Simulation summary

K2ZrO2(O2) in C2/c / r²SCAN / density ρ: 3.32 g/cm³ / E_coh: 5.00 eV per atom
MgIBr in P-3m1 / r2SCAN+rVV10 / density ρ: 4.21 g/cm³ / energy above the convex hull of competing phases: 25 meV atom⁻¹ / E_coh: 3.01 eV per atom
NdPO4 in P6222 / r²SCAN / density ρ: 4.26 g/cm³ / energy above the convex hull of competing phases: 34 meV atom⁻¹ [measured: NdPO4 (monazite, P21/c): density = 5.43 g/cm³ (natural mineral, calculated from cell)]
Ga5OsTi3 in P-62m, no. 189 / r²SCAN / density ρ: 7.98 g/cm³ / energy above the convex hull of competing phases: 92 meV atom⁻¹ / E_coh: 4.47 eV per atom / density of states at the Fermi level: 0.30 per eV per atom
Co3Th in C2/m, no. 12 / r²SCAN / density ρ: 11.11 g/cm³ / energy above the convex hull of competing phases: 50 meV atom⁻¹ / E_coh: 5.08 eV per atom / density of states at the Fermi level: 0.79 per eV per atom
V6TlS8 in P-3, no. 147, spin polarization neglected / r²SCAN / density ρ: 5.34 g/cm³ / E_coh: 4.67 eV per atom / density of states at the Fermi level: 0.303 per eV per atom
SrZnO2 in Pnma / r²SCAN / density ρ: 5.59 g/cm³ / energy above the convex hull of competing phases: -13 meV atom⁻¹ / E_coh: 4.56 eV per atom
CdNd8S9F8 in I4/mmm, no. 139 / r²SCAN / density ρ: 5.96 g/cm³
AlGaMgO4 in P4_122, no. 91 / r²SCAN / density ρ: 4.55 g/cm³ / energy above the convex hull of competing phases: -16 meV atom⁻¹ / E_coh: 5.63 eV per atom
GaScSr3O6 in R-3c, no. 167 / r²SCAN / density ρ: 5.28 g/cm³ / energy above the convex hull of competing phases: 19 meV atom⁻¹ / E_coh: 5.70 eV per atom
Pt5ScCa2B2 in P4/mbm, no. 127 / r²SCAN / density ρ: 11.77 g/cm³ / energy above the convex hull of competing phases: 184 meV atom⁻¹ / E_coh: 5.69 eV per atom / density of states at the Fermi level: 0.38 per eV per atom
La3SbSe3 in Cc, no. 9 / r2SCAN+rVV10 / density ρ: 6.54 g/cm³ / energy above the convex hull of competing phases: 3 meV atom⁻¹ / E_coh: 5.48 eV per atom
Pd15Ca3Sb2 in P4/mmm, no. 123 / r²SCAN / density ρ: 9.72 g/cm³ / energy above the convex hull of competing phases: 40 meV atom⁻¹ / E_coh: 4.12 eV per atom / density of states at the Fermi level: 0.52 per eV per atom
Cs3Br2 in R-3m / vdW-DF3-opt2 / density ρ: 3.19 g/cm³ / energy above the convex hull of competing phases: 30 meV atom⁻¹ / density of states at the Fermi level: 0.27 per eV per atom
delta-AlLiO2 / r²SCAN / density ρ: 3.53 g/cm³ / energy above the convex hull of competing phases: 35 meV atom⁻¹ / E_coh: 5.65 eV per atom [measured: density = 3.51 g/cm³ (δ)]
PrNiGe2 in Cmcm / r²SCAN / density ρ: 7.61 g/cm³ / density of states at the Fermi level: 0.431 per eV per atom
In5Hg5Sb6Te4 in P-4m2, no. 115 / GGA-PBE / density ρ: 6.39 g/cm³ / energy above the convex hull of competing phases: 39 meV atom⁻¹ / E_coh: 2.02 eV per atom / density of states at the Fermi level: 0.27 per eV per atom
YAcS2 in R-3m / r²SCAN / density ρ: 6.42 g/cm³ / energy above the convex hull of competing phases: 25 meV atom⁻¹ / E_coh: 5.64 eV per atom / density of states at the Fermi level: 0.44 per eV per atom
MoNa2O4 in Fddd, no. 70 / GGA-PBEsol / density ρ: 3.24 g/cm³ [measured: MoNa2O4 (cubic, H1_1 type, Fd-3m): density = 3.6 g/cm³]
Pt2PdCs2S4 in Fmmm, no. 69 / r2SCAN+rVV10 / density ρ: 6.28 g/cm³ / energy above the convex hull of competing phases: -6 meV atom⁻¹ / E_coh: 4.28 eV per atom
Al10Cu3Zr2 in P4/mmm, no. 123 / r²SCAN / density ρ: 4.50 g/cm³ / energy above the convex hull of competing phases: 70 meV atom⁻¹ / E_coh: 4.25 eV per atom / density of states at the Fermi level: 0.22 per eV per atom
orthorhombic SnCaO3 / r²SCAN / density ρ: 5.55 g/cm³ / energy above the convex hull of competing phases: -24 meV atom⁻¹ / E_coh: 5.27 eV per atom [measured: density = 5.572 g/cm³ (perovskite type, X-ray cell volume)]
NbIO6 in P312 / r2SCAN+D4 / density ρ: 4.41 g/cm³ / energy above the convex hull of competing phases: 189 meV atom⁻¹
BaTlOBr in Pmmn, no. 59 / rev-vdW-DF2 / density ρ: 6.40 g/cm³ / energy above the convex hull of competing phases: 165 meV atom⁻¹